DFT results

AgCo4Hf (F-43m), neutral N interstitial (N_i), 24-atom host supercell, chemical potentials taken from the elemental phases | r2SCAN+rVV10 (remark: doubtful: it includes the strain energy of another functional's geometry) | defect formation energy: 0.53 eV
YIn2SnSe4 (P2/m) | r2SCAN+SOC | density of electronic states g(E) within roughly 0.4 eV on either side of the Fermi level: 0.302 states/eV per atom